## SiF4 adsorption on the Ru/Si-terminated CsCl-type RuSi(110) surface bearing 3.1 Cl per nm², 0.97 nm² cell
rev-vdW-DF2 results
max. F-Si bond length (adsorbate): 1.58 angstrom